According to PBEsol on HSE06 geometries, Cd on Si's site in diamond cubic Si (Fd-3m) (charge -1, spin 1/2, about Cs symmetry, nucleus: Si with 4 Si at 2.36 Å, 3.72 Å from the atom with the most spin, mean of 2 alike) (remark: sensitive to the k-mesh) has a spin density integrated over the atom's Voronoi cell of 0.032 electrons.